{"compound": "1L-GaSe in contact with Ni(100)", "method": "r2SCAN+rVV10 with HSE06 band edges", "remark": "this method failed a lab check: a barrier's change between two contacts, against spectra", "electron barrier [eV]": 0.938, "hole barrier [eV]": 2.05}
{"compound": "film of tetragonal AlInP₂(100) [zincblende (110)] on cubic SiC₂N₄(110)", "method": "r2SCAN+rVV10", "work of separation [J/m²]": 0.76, "shortest distance across [Å]": 1.93, "interface dipole [eV]": 0.71}
{"compound": "Se substituting for Ge at the NiGe(001)/Ge(001) interface", "system": "areal density 1.03 × 10¹⁴ cm⁻²", "method": "r2SCAN", "remark": "a nearly equal site gives another shift; the contact is strongly strained; an idealized interface; this method failed its lab check", "energy relative to the main interface site (in place of Ge, in the interior of NiGe) [eV]": 0.96}
{"compound": "largely disordered AgOs in contact with a-ZrO₂, with 2 interfacial O atoms per nm²", "method": "r2SCAN", "remark": "a learned potential made the glass", "work function of the parted electrode [eV]": 5.147, "unrelaxed work of separation [J/m²]": 2.046}
{"compound": "Pd2Si on AlGaN2(0001)", "method": "r2SCAN with HSE06 band edges", "remark": "this method failed its lab check", "electron barrier [eV]": 2.03, "hole barrier [eV]": 2.16}
{"compound": "Sb_Si substitutional impurity at the Er₃Si₅(112̄1)∥Si(001) interface", "system": "areal density 1.69 × 10¹⁴ cm⁻²", "method": "r2SCAN", "remark": "a nearly equal site gives another shift; a lone dopant may differ; an idealized interface; this method failed its lab check", "energy relative to the main interface site (in place of Si, in the interior of Si) [eV]": 1.44, "energy relative to the main interface site (in place of Si, in the seventh atomic layer of Si) [eV]": 1.31, "energy relative to the main interface site (in place of Si, in the third atomic layer of Si) [eV]": 0.94, "energy relative to the main interface site (in place of Si, in the first atomic layer of Si) [eV]": 0.00, "energy relative to the main interface site (in place of Si, in the third atomic layer of Er3Si5) [eV]": 0.06, "energy relative to the main interface site (in place of Si, in the interior of Er3Si5) [eV]": 0.40}
{"compound": "InAs0.4375Sb0.5625/InAs0.75Sb0.25 on InP0.375Sb0.625(110)", "method": "HSE06 with spin–orbit coupling", "remark": "a layer has next to no gap", "electron barrier from the first layer into the second [eV]": -0.311, "hole barrier from the first layer into the second [eV]": 0.173, "calculated first layer's gap [eV]": 0.032, "calculated second layer's gap [eV]": -0.106}
{"compound": "Sr(001) bonded to CaF₂(110) (fluorite type)", "method": "r2SCAN+rVV10", "spacing [Å]": 2.13}
{"compound": "cubic SrPd₂(100) deposited on cubic MgS(100)", "method": "r2SCAN+rVV10 with HSE06 band edges", "remark": "this method failed a lab check: a barrier's change between two metals on one substrate", "electron barrier [eV]": 1.07, "hole barrier [eV]": 2.76}
{"compound": "phosphorene on MoSeS", "method": "r2SCAN+rVV10 with HSE06 band edges", "remark": "this method failed a lab check: barrier for holes", "hole barrier from the lower sheet into the upper [eV]": -0.879}
{"compound": "film of monoclinic Ta₂Se₃(101̄) on hexagonal VP(101̄0)", "method": "r2SCAN+rVV10", "work of separation [J/m²]": 0.59, "shortest distance across [Å]": 2.38, "contact potential [eV]": -0.29}
{"compound": "LaSe on a 6H-SiC(0001̄) substrate", "method": "r2SCAN", "interface energy [J/m²]": 2.16}
{"compound": "a-Ti₀.₆Zr₀.₄O₁.₂₂N₀.₅₂/4H-SiC interface", "method": "r2SCAN with hybrid band edges", "remark": "a learned potential made the glass", "hole barrier [eV]": 0.887}
{"compound": "film of α-Ti₃SiC₂(0001) on cubic CaF₂(110)", "method": "r2SCAN+rVV10", "shortest distance across [Å]": 2.10}
{"compound": "ScAs on a 6H-SiC(0001) substrate", "method": "r2SCAN", "interface energy [J/m²]": 2.12}
{"compound": "crystalline W in contact with a-HfSiO₄, with 2 interfacial O atoms per nm²", "method": "r2SCAN", "remark": "a learned potential made the glass", "work function of the parted electrode [eV]": 4.843, "unrelaxed work of separation [J/m²]": 1.670}
{"compound": "Al₃Sc(111) bonded to SnO₂(110) (rutile type)", "method": "r2SCAN+rVV10", "spacing [Å]": 1.04}
{"compound": "Fe2P-type Pd₂Si(101̄0) deposited on trigonal SrZn₂As₂(0001)", "method": "r2SCAN+rVV10 with HSE06 band edges", "remark": "this method failed a lab check: a barrier's change between two metals on one substrate", "electron barrier [eV]": 0.76, "hole barrier [eV]": 0.33}
{"compound": "tetragonal NbP(001) deposited on hexagonal BaNiO₃(112̄0)", "method": "r2SCAN+rVV10 with HSE06 band edges", "remark": "this method failed a lab check: a barrier's change between two metals on one substrate", "electron barrier [eV]": 0.38, "hole barrier [eV]": 2.81}
{"compound": "film of tetragonal CoSn₂(101) on rhombohedral ZnPtF₆(011̄2)", "method": "r2SCAN+rVV10", "shortest distance across [Å]": 2.37, "interface dipole [eV]": -2.11}
{"compound": "film of orthorhombic TiGe₂(111) on tetragonal Ga₂Te₅(101)", "method": "r2SCAN+rVV10", "shortest distance across [Å]": 2.41, "interface dipole [eV]": -0.14}
{"compound": "1L-SnS₂ in contact with PdBi₂", "method": "r2SCAN+rVV10 with HSE06 band edges", "remark": "this method failed a lab check: a barrier's change between two contacts, against spectra", "electron barrier [eV]": 0.191, "hole barrier [eV]": 2.273}
{"compound": "rhombohedral Te₄O₉(0001) with a rhombohedral CaGa₂As₂(101̄4) overlayer", "method": "r2SCAN+rVV10 with HSE06 band edges", "valence offset (film less substrate) [eV]": 3.27, "conduction offset (film less substrate) [eV]": 0.06}
{"compound": "B in place of Si at the interface of TiSi(111) on Si(001)", "system": "1.12×10¹⁴ per cm²", "method": "HSE06", "remark": "the reference site may not be converged; an idealized interface; the same calculation in r2SCAN failed its lab check", "segregation energy (from the interior of Si) [eV]": -1.25, "segregation energy (from the interior of TiSi) [eV]": -0.65, "partition energy (inside TiSi less inside Si) [eV]": -0.59}